Calculated properties

In₂O₃ (amorphous), In atom (bonded to 6 O; 3.71 Å from the defect) at interstitial H (charge -1; as a hydroxyl; nearest metals In at 2.6 Å, In at 2.7 Å, In at 2.7 Å, In at 2.9 Å and In at 2.9 Å) by LAK on r2SCAN geometries (remark: such values missed their lab check, which had only other elements; a learned potential made the glass; metals trap two of the electrons, and in HSE06 such forms are almost never as stable as charge +1; includes a lasting rearrangement of the glass) => QCC C_Q for In-115 120 MHz